Computed values

Calculations on Ge2NiRu2 [I4mm, no. 107] with MACE-MPA-0 (machine-learned potential) yield a stiffness matrix element C44 of 70.98 GPa, a νH of 0.347, a polycrystalline P-wave velocity of 5.597 km/s, a vt (polycrystal) of 2.711 km/s and a Debye temperature ΘD from the average sound velocity of 383.2 K.
Calculations on rock-salt zinc sulphide [Fm-3m, no. 225] with LDA yield a D(E) averaged from about 0.2 eV below to about 0.2 eV above EF of 0.271 states/eV per atom and a Fermi velocity averaged over the Fermi surface of 3.755 10⁵ m/s.
Calculations on MgPdY [P-62m, no. 189] with PET-OMat-S (machine-learned potential) yield a formation energy of -0.70 eV/atom.
With PET-OMat-S (machine-learned potential), we obtain for B4Ta3Ti [Pmm2, no. 25] (+2.4% uniaxial strain parallel to [001]) a strain energy of 8.970 meV/atom and a uniaxial stress (tension positive) of 10.15 GPa.